Within r2SCAN+SOC, zirconium diphosphide (ZrP2) [Pnma] (remark: The undoped crystal's own electrons and holes change the coefficient by 10 μV/K or more up to 10²¹ per cm³ at 300 K, up to 10²¹ at 600 K and up to 10²¹ at 900 K, and the second set's often at heavier doping and lower temperature too. Those values, of which some even have their sign reversed, hang on the overlap, and on giving electrons and holes the same relaxation time. r2SCAN can close a real gap. HSE06 gives these bands no gap) is found to have a undoped Seebeck coefficient (c, 600 K) of -20 μV/K.